Within r²SCAN with semicore states, an In atom (bonded to 5 O at 2.12 to 2.22 Å) in amorphous In-Zn mixed oxide with a molar In-to-Zn ratio of 2:1 (quenched structure 4, no defects) (remark: such values missed their lab check, which had only other elements; a learned potential made the glass) is found to have a quadrupole coupling C_Q of ¹¹⁵In of 274 MHz.